Q: What does ωB97X-D3(BJ) give for gaseous ZrCl3(OMe) (name: trichloro(methoxo)zirconium)?
A: The Hirshfeld charge on Zr is 0.70 e, the per-atom Cl Hirshfeld charge is -0.20 e and the sum of Hirshfeld atomic charges over the OCH3 ligand is -0.11 e.

Q: What does ωB97X-D3(BJ) give for gaseous Zr(O)H (name: hydridooxozirconium)?
A: The Hirshfeld charge on Zr is 0.65 e, the Hirshfeld charge on O is -0.46 e, the Hirshfeld charge on H is -0.19 e, the Hirshfeld spin population on the Zr atom is 1.00, the Hirshfeld spin population on the O atom is 0.00 and the Hirshfeld spin population on the H atom is 0.01.